Computed values

Crystal & Case & Method & Remark & Isotropic ¹¹⁵In hyperfine coupling [MHz] & Principal ¹¹⁵In hyperfine value (smallest in size) [MHz] & Principal ¹¹⁵In hyperfine value (middle in size) [MHz] & Principal ¹¹⁵In hyperfine value (largest in size) [MHz] \\
\hline
melt-quenched amorphous InGaZnO$_4$ (quench rate 3 K/ps) & In atom (neighbours O at 2.07, 2.11, 2.12, 2.16 and 2.19 Å; nearest metal Zn at 2.97 Å; 4.34 Å from the defect) at an O vacancy (charge +1; the missing O was bonded to 1 In, 1 Ga and 2 Zn; nearest metals Ga at 1.6 Å, In at 2.1 Å, Zn at 2.5 Å, Zn at 2.5 Å and Zn at 3.7 Å) & HSE06 on r2SCAN geometries & not checked against measurements; a learned potential made the glass; this method's Ga and In couplings were 30 to 70% too small in two measured radicals; the isotropic part lacks core polarization; this form is never the stable one in HSE06 & 92.0 & 89.0 & 89.0 & 98.0 \\